Simulation summary

[r2SCAN with hybrid band edges] amorphous Ta0.9La0.1O2.4 on 4H-SiC (remark: a learned potential made the glass): ΔEv (barrier for holes) = 2.03 eV
[HSE06 + SOC] junction between AlSb and GaSb0.9375As0.0625, strained to GaSb (110): Ec(second layer) - Ec(first layer) = -0.548 eV, Ev(first layer) - Ev(second layer) = -0.404 eV, computed Eg(first layer) = 1.43 eV, computed Eg(second layer) = 0.481 eV
[r2SCAN+rVV10] Fm-3m Pt(111) on Fm-3m Al(111), fit 2: work of separation = 4.74 J/m2, shortest distance across the interface = 2.36 Å, Φ(film) − Φ(substrate) = 1.70 eV
[dielectric-dependent PBE0] a-Al2Be2O5 in contact with GaN (remark: a learned potential made the glass): computed Eg,ins = 7.67 eV
[a dielectric-dependent hybrid + SOC] junction between KSb0.25Nb0.75O3 and LaGaO3, strained to KTaO3 (001) (remark: this method failed a lab check: barrier for electrons): Ec(second layer) - Ec(first layer) = 2.47 eV
[r2SCAN+rVV10 with HSE06 band edges] tetragonal BaO2(110)/ε-GaSe(0001) interface, coincidence cell 2: Ev(film) - Ev(substrate) = 0.449 eV, Ec(film) - Ec(substrate) = 2.53 eV
[r2SCAN+rVV10] In5P3S3 [Cm, monoclinic]: incompressibility = 44 GPa
[HSE06 + SOC] junction between Ga0.8125In0.1875As and GaP0.0625As0.9375, strained to GaAs (001): Ec(second layer) - Ec(first layer) = 0.222 eV, Ev(first layer) - Ev(second layer) = 0.0979 eV, computed Eg(first layer) = 1.03 eV, computed Eg(second layer) = 1.35 eV
[r2SCAN+rVV10 with HSE06 band edges] orthorhombic SrSnO3(010)/c-BN(100) interface: Ev(film) - Ev(substrate) = -1.59 eV, Ec(film) - Ec(substrate) = -3.81 eV
[HSE06 + SOC] junction between Hg0.3125Zn0.6875Se0.375Te0.625 and Hg0.125Zn0.375Mg0.5S0.125Te0.875, strained to CdS0.5Te0.5 (001): Ec(second layer) - Ec(first layer) = 0.691 eV, Ev(first layer) - Ev(second layer) = 0.314 eV, computed Eg(first layer) = 0.896 eV, computed Eg(second layer) = 1.90 eV
[r2SCAN+rVV10] perovskite CaSnO3(001) on rhombohedral BaTiO3(11-20): work of separation = 2.78 J/m2, shortest distance across the interface = 2.04 Å, interface dipole = 0.434 eV
[r2SCAN with HSE06 band edges] CdTe(110) covered by Ca (remark: this method failed a lab check: a barrier's change between two contacts on one III–V crystal; this method failed a lab check: a barrier's change between two nitrides or other such compounds on Si or Ge): Ec − EF at the interface = 0.176 eV, EF − Ev at the interface = 1.07 eV
[r2SCAN+rVV10] tetragonal Ni2B(101) on orthorhombic NiSi(011): work of separation = 4.47 J/m2, shortest distance across the interface = 2.13 Å, Φ(film) − Φ(substrate) = 0.183 eV
[r2SCAN+rVV10 with HSE06 band edges] Pbcn Mo2C(101) on R-3m NaYS2(0001) (remark: this method failed a lab check: a barrier's change between two metals on one substrate): Ec − EF at the interface = 0.279 eV, EF − Ev at the interface = 2.90 eV
[HSE06 with r2SCAN's spin-orbit shift] CdPSe3/SnS heterobilayer: computed Eg(bottom layer) = 2.13 eV, computed Eg(top layer) = 2.37 eV
[r2SCAN+rVV10] P43212 Y2Ge2O7(001) on P41212 SiO2(001): shortest distance across the interface = 1.58 Å
[r2SCAN+rVV10] fcc Cu(100) on trirutile Bi2MgO6(100) (remark: this method failed a lab check: work of separation): work of separation = 2.97 J/m2
[r2SCAN+rVV10] orthorhombic Pt3Ge2(001) on rhombohedral GeSb2Te4(0001) (remark: this method failed a lab check: work of separation): work of separation = 0.544 J/m2
[r2SCAN+rVV10 with HSE06 band edges] rhombohedral RbTbS2(10-14)/tetragonal Si3Ge(210) [diamond structure (310)] interface (remark: 4f levels left out): Ev(film) - Ev(substrate) = -1.40 eV, Ec(film) - Ec(substrate) = 0.897 eV
[r2SCAN+rVV10] hcp Er(10-11) on c-BN(110) (remark: this method failed a lab check: work of separation): work of separation = 2.23 J/m2
[r2SCAN+rVV10] Fm-3m ScS(100) on Pnma Sb2S3(100) (remark: this method failed a lab check: work of separation): work of separation = 0.991 J/m2
[DFT (r2SCAN)] ZnSe(110) covered by Ta: interfacial energy = 0.145 J/m2
[r2SCAN+rVV10] trigonal HfS2(0001) on rhombohedral GeSb2Te4(0001): work of separation = 0.245 J/m2, shortest distance across the interface = 3.57 Å, interface dipole = 0.399 eV
[r2SCAN+rVV10 with HSE06 band edges] cubic PbSe(110)/tetragonal CuGaSe2(101) interface: Ev(film) - Ev(substrate) = 0.00722 eV, Ec(film) - Ec(substrate) = -1.05 eV